Task: estimate the RPBE//r2SCAN+rVV10 result for the reaction H2S(g) → SH* + H* (dissociative adsorption) at the two atoms of one dimer (bare As and bare As) on clean GaAs(001)-β2(2×4) (top dimer, 2.55 nm² surface cell) (remark: not checked against measurements; the adsorbed state is at another site).
Answer: energy of adsorption before reaction, with negative values for bound states -0.20 eV

Task: estimate the r2SCAN+rVV10 result for the reaction C2H2(g) → C2H2* (addition to dangling bonds; one C atom bonds to each site) at the two atoms of one dimer (bare Ge and bare Ge) on clean Si(001) 2×1 (lateral cell area of 2.36 nm²) (remark: not checked against measurements).
Answer: energy of adsorption before reaction, with negative values for bound states -0.62 eV and energy of the product relative to the separated reactants -2.02 eV

Task: estimate the RPBE//r2SCAN+rVV10 result for the etch step (*O)3Si(CH3) + H2O(g) → (*O)2Si(CH3)(OH) + *OH (H2O breaking the Si-O back bond) on amorphous SiO2 with 4.1 × 10¹⁴ Si-CH3 groups/cm² (at the silicon atom originally bound to oxygen at 1.61, 1.64 and 1.66 Å and to carbon at 1.84 Å, with the 1.66 Å bond being cleaved, 1.45 nm² slab model) (remark: not checked against measurements; one patch of a glass that a learned potential made; one site of one small amorphous model).
Answer: energy change on adsorption of the intact reactant (negative if bound) -0.10 eV and reaction energy E_rxn of product formation at the best site located, referenced to infinitely separated reactants -1.13 eV

Task: estimate the RPBE//r2SCAN+rVV10 result for the ligand transfer F* + Hacac → acac* + HF, which hands acac to a top Al atom (originally bonded to 2 O and 2 F) on amorphous Al2O3 with 7.2 F per nm² (1.11 nm² cell) (remark: not checked against measurements; one patch of a glass that a learned potential made; the surface is metastable, as it has a lower form).
Answer: energy of adsorption before the reaction step (negative if bound) -0.91 eV, overall reaction energy, separated reactants to separated products 0.04 eV, energy of the adsorbed products relative to the separated reactants, before desorption 0.47 eV, energy change on desorption of the gaseous product -0.43 eV and reaction energy with the surface in its lowest-energy configuration found, separated reactants to separated products 0.20 eV

Task: estimate the RPBE//r2SCAN+rVV10 result for the reaction O-H* + AlMe2(OiPr) → O-AlMe(OiPr)* + CH4 (first ligand exchange) on hydroxyl-covered β-Ga2O3(010) surface bearing 5.8 terminal and 5.8 bridging OH groups nm⁻² (lateral cell area of 1.37 nm²) (remark: not checked against measurements).
Answer: energy of adsorption before reaction, with negative values for bound states -0.46 eV, reaction energy ΔE, separated reactants → separated products -2.17 eV, ΔE_rxn from the separated reactants to the separated products, at the most favourable site found -2.20 eV, E(adsorbed products) − E(separated reactants), before desorption -2.02 eV and ΔE_des of the gaseous product -0.15 eV

Task: estimate the RPBE//r2SCAN+rVV10 result for the etch step SF4(g) → F (on 1 Ga) + SF3 (on 1 O) (SF4 breaking its S-F bond) on bare amorphous InGaZnO4 (1.16 nm² cell) (remark: not checked against measurements; one patch of a glass that a learned potential made).
Answer: energy change on adsorption of the intact reactant (negative if bound) 0.06 eV and E(product) − E(separated reactants) -0.77 eV

Task: estimate the HSE06-D3(BJ)//r2SCAN+rVV10 result for the reaction O-H* + Zr(NEtMe)4 → O-Zr(NEtMe)3* + HNEtMe (first ligand exchange) on hydroxylated monoclinic ZrO2(-111) with 4.5×10¹⁴ cm⁻² bridging OH groups (lateral cell area of 1.33 nm²) (remark: not checked against measurements).
Answer: energy of adsorption before reaction, with negative values for bound states -2.66 eV, reaction energy ΔE, separated reactants → separated products -2.60 eV, ΔE_rxn from the separated reactants to the separated products, at the most favourable site found -3.57 eV, E(adsorbed products) − E(separated reactants), before desorption -3.23 eV and ΔE_des of the gaseous product 0.62 eV

Q: What does r2SCAN+rVV10 give for the reaction Si-H* + AlMe2(OiPr) → Si-Me* + AlHMe(OiPr) (ligand's swap with surface hydrogen) on Si(100)-2×1 slab with the dangling bond of every dimer atom saturated by one H (lateral cell size 1.18 nm²) (remark: not checked against measurements)?
A: The energy change on reactant adsorption (adsorbed minus separated) is -0.55 eV, the overall reaction energy ΔE (isolated reactants → isolated products) is 0.02 eV, the energy of reaction with all products still adsorbed, relative to the isolated reactants is -0.34 eV and the energy required to desorb the gaseous product is 0.36 eV.

Q: What does r2SCAN+rVV10 give for the etch step (*N)2SiF2 + CHF3(g) → (*N)SiF3 + *N(CHF2) (CHF3 breaking the Si-N back bond; once the site has reacted with 1 HF) on amorphous Si3N4 terminated with 4.3 F atoms and 4.3 NH groups per nm² (at the silicon atom that originally has 1.58 and 1.58 Å Si-F bonds and 1.72 and 1.74 Å Si-N bonds, losing the 1.72 Å bond, 1.16 nm² per cell) (remark: not checked against measurements; one patch of a glass that a learned potential made; one site of one small amorphous model; the surface is metastable, as it has a lower form)?
A: The energy change on adsorption of the intact reactant (negative if bound) is -0.42 eV and the reaction energy E_rxn of product formation at the best site located, referenced to infinitely separated reactants is -1.07 eV.

Task: estimate the r2SCAN+rVV10 result for the reaction BH3(g) → BH2* + H* (dissociative adsorption; BH2 goes to the C atom and H to the Si atom) at an atom of a step's edge and a top atom bonded to it (bare C and bare Si) on 4H-SiC(0001) with single-bilayer steps and hydrogen passivation everywhere but the reaction site (lateral cell area of 2.62 nm²) (remark: not checked against measurements; the adsorbed state is at another site).
Answer: energy of adsorption before reaction, with negative values for bound states -1.18 eV

Q: What does RPBE//r2SCAN+rVV10 give for the reaction GeH4(g) + H* → GeH3* + H2(g) (exchange with a surface group; the molecule's Ge atom gives one of its own H atoms to the leaving group, and takes the surface's) at a surface Ge atom on H-covered Ge(001)-2×1 (2.56 nm² cell) (remark: not checked against measurements)?
A: The energy of adsorption before reaction, with negative values for bound states is 0.18 eV, the reaction energy ΔE, separated reactants → separated products is -0.24 eV, the E(adsorbed products) − E(separated reactants), before desorption is -0.11 eV and the ΔE_des of the gaseous product is -0.13 eV.

Task: estimate the RPBE//r2SCAN+rVV10 result for the reaction ZrCl4 → ZrCl3* + Cl* (dissociative adsorption) on uncovered TiN(100) surface (lateral cell area of 1.16 nm²) (remark: not checked against measurements; its electronic state is in doubt).
Answer: energy of adsorption before reaction, with negative values for bound states -1.54 eV and energy of the product relative to the separated reactants -0.32 eV